Simulation summary

When aqueous [Ti(C10H14N2O8)(H2O)2]²⁺ (dodecahedral, singlet, ligand bound by 2 amine N and 4 carboxyl O, protonated at carboxyl O ×2; ligand, in any protonation state: ethylenediaminetetraacetate) is calculated with ωB97M-V/SMD//B3LYP-D4 with no outer waters, the lowest Ti–O(carboxyl) Wiberg bond index is 0.38, the WBI_max for Ti–O(carboxyl) is 0.74, the min. WBO(Ti–N_amine) is 0.37, the largest Ti–N(amine) Wiberg bond index of the ligand is 0.40, the smallest WBI between Ti and a coordinated water molecule is 0.29 and the max. WBI(Ti–OH2) is 0.34.